Computed values

We ran r²SCAN on tetragonal YbScRh2Te2 [P-4m2, tetragonal] (ε_biax = +1% in the (001) plane) and found that its out-of-plane strain normal to (001) is -0.781 %.